MnFe2 [Cmcm] / DFT-PBEsol / near-Fermi-level density of states (DOS, window half-width ≈ 0.2 eV) 1.160 states/eV per atom / Hill-averaged shear modulus GH 196.2 GPa / Young's modulus (Voigt–Reuss–Hill average) 489.6 GPa / νH 0.247 / polycrystalline longitudinal sound velocity 7.944 km s⁻¹ / transverse sound velocity vt of the polycrystalline aggregate 4.603 km s⁻¹
Ru2Pt3Ag [P4/mmm] / r²SCAN-L / near-Fermi-level density of states (DOS, window half-width ≈ 0.2 eV) 1.379 states/eV per atom
Cu2CdSiSe4 [Pmn21], +2% uniaxial strain along [100], other dimensions held / mBEEF / theoretical Eg^dir 0.841 eV
CaPb2SnTe4 [P4/mmm, tetragonal] / MACE-MPA-0 (machine-learned potential) / C44 13.31 GPa / νH 0.266 / polycrystalline longitudinal sound velocity 3.183 km s⁻¹ / transverse sound velocity vt of the polycrystalline aggregate 1.796 km s⁻¹ / Debye characteristic temperature from elastic data 183.2 K
ZrMnCoGe [F-43m, cubic] / DFT-r2SCAN / mh* (harmonic average over directions) 0.424 m₀
ScZn3 [P63/mmc] / BLYP (remark: doubtful: it includes the strain energy of another functional's geometry) / ΔHf -0.33 eV atom⁻¹
Sr2Y2O5 [C2/m] / DFT-r2SCAN / lowest optical phonon frequency at Γ (imaginary shown as negative) 107.1 cm^-1
ZrSi2C3 [Imm2, orthorhombic] / DFT-HSE06 / ΔHf -0.10 eV atom⁻¹
TaWSe2Te2 [P3m1, trigonal] / DFT-r2SCAN / near-Fermi-level density of states (DOS, window half-width ≈ 0.2 eV) 0.475 states/eV per atom
K2TeO3 [P321, trigonal] / r²SCAN+D3(BJ) / theoretical Eg 3.81 eV
V6SnSb [Pm-3] / DFT-PBEsol (remark: without LO-TO splitting) / highest optical phonon frequency at Γ 274 cm^-1
Zr2Te [P-3m1, trigonal] / DFT-PBEsol (remark: without LO-TO splitting) / highest optical phonon frequency at Γ 242 cm^-1